Computed values

Calculations on tetragonal Sr3HfTi2O9 [P4/mmm] (+1.6% biaxial strain in the (110) plane) with r2SCAN yield an out-of-plane strain normal to (110) of -1.010 %.

With PBEsol, we obtain for tetragonal FePt2Ni9 [P4/mmm] (+2% biaxial strain in the (110) plane) an out-of-plane strain normal to (110) of -1.327 %.

With PBE, we obtain for tetragonal NaNbO3 [P4/mbm] (+1% biaxial strain in the (110) plane) an out-of-plane strain normal to (110) of -0.123 %.

With PBEsol, we obtain for tetragonal Sr2TiNbO6 [P4/mmm] (+2.4% biaxial strain in the (110) plane) an out-of-plane strain normal to (110) of -1.185 %.

With PBEsol, we obtain for SnGe3 [P-4m2] (+2% biaxial strain in the (110) plane) an out-of-plane strain normal to (110) of -1.741 %.

Calculations on tetragonal MnFe2Ni9 [P4/mmm] (-1.5% biaxial strain in the (110) plane) with PBEsol yield an out-of-plane strain normal to (110) of 1.125 %.

With PBEsol, we obtain for tetragonal Ba2ZrTiO6 [P4mm] (-2% biaxial strain in the (110) plane) an out-of-plane strain normal to (110) of 1.284 %.

Calculations on tetragonal Li2La2Ti3O10 [I4/mmm] (-2% biaxial strain in the (110) plane) with PBEsol yield an out-of-plane strain normal to (110) of 1.310 %.